Crystal	Symmetry	Case	Functional	Remark	Result
Mg$_{2}$Sc$_{2}$Ir$_{4}$B(101) surface	#139	9.4 Å film	HSE12s	-	average DOS within approximately ±0.2 eV of the Fermi level 0.292 states/eV per atom
InSb$_{3}$STe$_{5}$	#8	sheet, 1 layer	rVV10	doubtful	electron affinity χ 4.86 eV
MoReSn$_{2}$S$_{8}$	#187	Al incorporated on the Sn sublattice, 25% Al	r2SCAN+D3(BJ)	-	lattice parameter along the a axis 3.368 Å; length of lattice vector c 23.93 Å; mean dopant-site bond length (CN = 6) 2.417 Å; per-atom volume change ΔV/V$_{0}$ -2.710 %
BiInF$_{6}$	#148	neutral In-site vacancy, 32-atom cell	r²SCAN	-	mean outward NN displacement Δr around the defect 0.273 Å; maximum host-atom displacement Δr$_{max}$ 0.291 Å
δ-strontium metasilicate	-	Na incorporated on the Sr sublattice (site 3 of 3), 1 in 6	optPBE-vdW	doubtful: it includes the strain energy of another functional's geometry	energy of substitution 4.92 eV
TiWN(110) surface	#109	4.5 Å film	LDA	-	average DOS within approximately ±0.2 eV of the Fermi level 0.960 states/eV per atom
TiCu$_{2}$Ga	#225	Zn incorporated on the Cu sublattice, 1 in 16	mBEEF	doubtful: it includes the strain energy of another functional's geometry	energy of substitution 0.54 eV
Zr$_{3}$As$_{2}$(001) surface	#62	10.1 Å film	TASK	-	workfunction 3.55 eV
HfZr$_{2}$Ti$_{2}$N$_{5}$	#107	neutral Ti-site vacancy (site 1 of 2), 50-atom cell, from the pure elements	PBEsol	doubtful	defect formation energy 2.61 eV
FeRu$_{3}$Zn$_{12}$	#38	-	PBEsol	-	net magnetization 0.12 μB per atom
GaAl3P4	Pmm2	Sn substituting for Al (site 1 of 2), 1 in 12	r²SCAN	-	calculated widest DOS gap near the Fermi level E$_{F}$ 1.839 eV; calculated highest occupied to lowest unoccupied eigenvalue gap 0.000 eV
LaYRuCu(110) surface	#216	4.9 Å film	PBEsol	-	workfunction 2.77 eV
Ca3Pt7Cu2	C2/m	neutral Cu-on-Ca antisite (16-fold site), 36-atom cell	r²SCAN	-	mean outward NN displacement Δr around the defect -0.040 Å; maximum host-atom displacement Δr$_{max}$ 0.207 Å
lithium cadmium borate (LiCdBO$_{3}$)	#2	(110) surface plane, 4.4 Å film	r²SCAN	-	electron affinity χ 2.61 eV
Na$_{9}$TaV$_{2}$Te$_{12}$	#156	-	PET-MAD-S 1.6 (machine-learned potential)	-	Voigt–Reuss–Hill shear modulus 7.20 GPa; E$_{VRH}$ 19.46 GPa; maximum zone-centre phonon frequency ω$_{max}$ of the modelled cell 313.2 cm-1; polycrystalline Poisson's ratio ν (Hill average) 0.351; longitudinal acoustic velocity (polycrystalline average) 2.638 km s⁻¹; transverse wave speed c$_{T}$ in a polycrystalline solid 1.265 km s⁻¹
YAlN$_{2}$(010) surface	#33	3.5 Å film	r²SCAN	-	ionization potential (IP) 3.65 eV
Ba5Cr5O14	P-3m1	Mo substituting for Cr (site 3 of 3), 1 in 5	TASK	not the ground state	maximum local spin moment 3.053 μ_B
ScZrTe	P4/nmm	Hf substituting for Sc, 1 in 8	r²SCAN	-	lattice parameter along the a axis 4.112 Å; length of lattice vector c 8.033 Å; mean dopant-site bond length (CN = 5) 2.975 Å; per-atom volume change ΔV/V$_{0}$ -0.569 %
Sc$_{4}$Ir$_{3}$Ag	#123	neutral Ir-site vacancy (8-fold site), 32-atom cell	r²SCAN	-	mean outward NN displacement Δr around the defect -0.031 Å; maximum host-atom displacement Δr$_{max}$ 0.102 Å
β-gallium nitride	-	Cd incorporated on the Ga sublattice, 1 in 16	PBEsol	-	energy of substitution 3.70 eV
SrTeF$_{6}$(010) surface	#12	9.5 Å film	PBEsol	-	ionization potential (IP) 6.43 eV
manganese antimonate (MnSb$_{2}$O$_{6}$)	#162	neutral Mn self-interstitial, 27-atom cell	r2SCAN+rVV10	-	net spin magnetisation per cell 20 μ_B; maximum local spin moment 4.526 μ_B
TiCoAl5	P4/mmm	-	r²SCAN	-	lattice parameter along the a axis 4.025 Å; length of lattice vector c 6.494 Å; volumetric mass density 3.815 g/cm³; nearest-neighbor distance averaged over all atoms 2.511 Å; mean bond length at the Ti site for 12-fold coordination 2.816 Å
MgIrSn	#129	-	LDA	-	average DOS within approximately ±0.4 eV of the Fermi level 0.375 states/eV per atom